1. orthorhombic Mo4NbTa [Cmmm]: r²SCAN Ta 5d orbital occupancy per atom 3.8, barycentre of the filled part of the Ta 5d band referenced to the Fermi energy -2.38 eV, Nb 4d orbital occupancy per atom 4.1, barycentre of the filled part of the Nb 4d band referenced to the Fermi energy -2.40 eV, Mo 4d orbital occupancy per atom 5.2, barycentre of the filled part of the Mo 4d band referenced to the Fermi energy -2.45 eV
2. VBr2 [R-3m]: r2SCAN+U+rVV10 conduction-band effective mass 2.60 m_e